DFT results

r2SCAN+rVV10 shifted to the HSE06 gap predicts that C12H8Br2N2O2 (space group P2_1/c, no. 14) has an optical absorption edge at 1 μm⁻¹ (direct transitions only) of 3.01 eV, a calculated absorption onset relative to the band gap of 0.01 eV, an optical absorption edge at 10 μm⁻¹ (direct transitions only) of 3.01 eV, a direct optical absorption coefficient α at λ = 589 nm of 0.00 per μm and a photovoltaic efficiency limit of a 0.5 μm film from direct optical transitions of 4.0 %.
r2SCAN+rVV10 predicts that AlCuIBr3 (space group P1, no. 1) has an electron effective mass for density of states calculations of 0.35 m_e, an effective density of states at the conduction band edge at 300 K of 5.2e+18 per cm³, an energy distance from the lowest conduction band to the next of 0.93 eV, a m_h* of 5.7 m_e, a density of states effective mass of holes of 10 m_e and an effective valence band density of states (300 K) of 8.4e+20 per cm³.